DFT results

## the gas-phase ligand exchange ZrH2F2 + AlH3 → ZrH3F + AlH2F
ωB97X-D3(BJ) results
r(Zr–H) for the bond formed in the first product: 1.85 Å
Mayer bond order (MBO) of the newly formed Zr–H bond in the first product: 0.96
Hirshfeld charge q(Zr) in the first product: 0.79 e
d(Al–F) of the new bond in the second product: 1.66 Å
Mayer bond order (MBO) of the newly formed Al–F bond in the second product: 1.08
Hirshfeld charge on Al in the second product: 0.61 e